Simulation summary

crystal & space group & theory & modulus of rigidity [GPa] & Young's modulus E [GPa] \\
\hline
cadmium metaniobate & Pbcn & r²SCAN & 56 & 148 \\
Nb$_4$TiC$_4$ & I4/m & r²SCAN & 153 & 376 \\